CaMnF6 (space group R-3), +1.5% biaxial strain in the (0001) plane, other dimensions held / DFT-HSE06 / net magnetic moment 0.38 μB per atom
CoCu5 (space group P4/mmm), +0.75% uniaxial strain along [001] / TASK / net magnetic moment 0.32 μB per atom
WCo2 (space group Immm) / rev-vdW-DF2 / net magnetic moment 0.25 μB per atom
anti-ThCr2Si2-type Er2BiO2 / LDA+U / net magnetic moment 1.19 μB per atom
γ′-Ni3Al (space group Pm-3m), +2% uniaxial strain along [001] / LDA+SOC / net magnetic moment 0.14 μB per atom [experimental value: unstrained Ni3Al (Pm-3m): saturation moment per atom 0.0563 μB (magnetization measurement)]
RbFeSe2 (space group C2/c) / DFT-PBEsol / net magnetic moment 0.00 μB per atom
YCoC (space group P4_2/mmc) / PBEsol+SOC / net magnetic moment 0.14 μB per atom
GdPd2In (space group Fm-3m) / optB88-vdW+U / net magnetic moment 1.82 μB per atom